Within r2SCAN+rVV10, Si(100)-(2×1):H (one H on each dimer atom) with 6.8 H per nm² replaced by F (1.18 nm² surface cell) (remark: from a provisional projection) is found to have a ⟨ICOHP⟩ of intact Si–Si back bonds, before modification, surface Si sites taking up 1 added F of -5.35 eV and a ⟨ICOHP⟩ of intact Si–Si backbonds, after modification, surface Si with 1 added F of -5.50 eV.
Within r2SCAN+rVV10, siloxane-bridged α-quartz SiO2(0001) with 3.5 HF/nm² adsorbed on the bare surface (1.44 nm² surface cell) (remark: a rebuilt layer, which a real surface needn't reach; from a provisional projection) is found to have a mean ICOHP in the starting surface of the oxygen–silicon back bonds that remain intact, surface O subsequently bonded to 1 added H of -9.07 eV and an ICOHP_avg,after of retained O–Si back bonds for surface O coordinated by 1 added H of -9.49 eV.
a rearranged form of amorphous Si3N4 with NH2 and NH, after adsorbing 5.2 HCl per nm² (1.16 nm² cell) was studied in r2SCAN+rVV10 (remark: a rebuilt layer, which a real surface needn't reach; from a provisional projection; one patch of a glass that a learned potential made), where its mean N–Si back-bond ICOHP on the unmodified surface (bonds that stay intact, surface N later lifted and bonded to 1 added H) equals -7.52 eV and its mean post-modification ICOHP of the unbroken back bonds to silicon for a lifted surface nitrogen atom bonded to 1 of the added hydrogen atoms equals -8.64 eV.